Calculated properties

Ir1 Na1 Te2 (space group P6_3/mmc) (+1.5% (0001) biaxial strain) was studied in HSE06 hybrid DFT, where its calculated bandgap energy equals 0.94 eV.
Within SCAN, Cu2 Ga1 In1 Ti2 (space group P-6m2) is found to have a calculated bandgap energy of 0.00 eV.